Calculated properties

| Compound | Space group | Theory | Result |
|---|---|---|---|
| Fe₂Mn₃Pt₂Ni | Amm2 | PBEsol | average DOS within approximately ±0.2 eV of the Fermi level 1.208 states/eV per atom; spin polarisation near the Fermi level 25.80 %; maximum local spin moment 2.771 μB |
| Hf2MoPt | P4/mmm | BEEF-vdW | volume per atom 18.4 A^3/atom |
| Ba2GeTe3 | P-3m1 | PBEsol | elastic stiffness c13 31.07 GPa; elastic stiffness c33 58.91 GPa; elastic stiffness c44 33.32 GPa; ν (Hill average) 0.270; polycrystalline P-wave velocity 3.413 km/s; transverse elastic wave velocity in the polycrystal 1.915 km/s |
| Mg₃ZnO₄ | Cmmm | r²SCAN | effective mass of electrons 0.33 m_0 |